Simulation summary

Compound  Space group  System  Functional  Volume [Å³ per atom]
Ag2InAlSe4  I-4  -  WC  26.2
trigonal ZnHgTe2  #156  +3% biaxial strain parallel to (11-20)  r2SCAN+SOC  33.0